aqueous conversion of [SiO(C6H4O2)(OH)2]²⁻ (tetrahedral, singlet, ligand bound by 1 phenolic O) to [Si(C6H4O2)(OH)4]²⁻ (trigonal bipyramidal, singlet, ligand bound by 1 phenolic O), balanced by liquid water; ligand, in any protonation state: catecholate / LC-ωPBE-D3(BJ)/SMD//B3LYP-D4 with no outer waters (remark: not checked against measurements) / standard Gibbs energy change at 25 °C: 12.9 kJ/mol
the aqueous conversion of [Fe(C3H4N2)(OH)(H2O)4]⁺ (octahedral, quintet, ligand bound by 1 ring N, protonated at ring N) to [Fe(C3H4N2)(OH)(H2O)3]⁺ (trigonal bipyramidal, quintet, ligand bound by 1 ring N, protonated at ring N), balanced by liquid water; ligand, in any protonation state: pyrazole / LC-ωPBE-D3(BJ)/SMD//B3LYP-D4 with no outer waters (remark: not checked against measurements) / standard Gibbs energy change at 25 °C: -1.2 kJ/mol
aqueous conversion of [Al(C7H4O3)(H2O)4]⁺ (octahedral, singlet, ligand bound by 1 carboxyl O and 1 phenolic O) to [Al(C7H5O3)(OH)(H2O)3]⁺ (octahedral, singlet, ligand bound by 1 carboxyl O and 1 phenolic O, protonated at carboxyl O), balanced by liquid water; ligand, in any protonation state: salicylate / r2SCAN-D4/SMD//B3LYP-D4 with no outer waters (remark: not checked against measurements) / standard Gibbs energy change at 25 °C: 15.5 kJ/mol
the aqueous conversion of [Ti(C2O4)(OH)2(H2O)2] (distorted octahedral, singlet, ligand bound by 2 carboxyl O) to [TiO(C2O4)(H2O)4] (pentagonal bipyramidal, singlet, ligand bound by 2 carboxyl O), balanced by liquid water; ligand, in any protonation state: oxalate / PBE0-D3(BJ)/SMD//B3LYP-D4 with no outer waters (remark: not checked against measurements) / standard Gibbs energy change at 25 °C: 34.1 kJ/mol